r²SCAN gives a neutral missing Zr atom in La2ScZrAs4 (P2/m) (supercell size: 32 atoms) a density of states within about 0.4 eV of the Fermi energy of 0.216 states/eV per atom.

DFT-LDA predicts that the (010) surface of ScIn2N3 (Immm) (9.3 Å film) (remark: doubtful: it includes the strain energy of another functional's geometry) has a surface energy γ of 1.1 J m⁻².

GGA-PBEsol predicts that Cd4ZnSTe4 (100) (Imm2) (film 8.9 angstroms in thickness) (remark: doubtful: the cells may differ in a second way, such as a distortion that only some of them made, so their differences needn't come from the stated change) has a film thickness measured between the outermost atomic centers of 8.081 angstrom.

r²SCAN gives a N substitutional on O (next to 3 Hf) in PbHfO3 (P-1) (1 of 18 replaced) a lattice parameter along the a axis of 4.018 angstrom, a lattice parameter b of 5.850 angstrom, a c of 6.869 angstrom, a ⟨dNN⟩ (dopant site, 3-fold coordination) of 2.117 angstrom and a relative change in volume per atom of -0.787 %.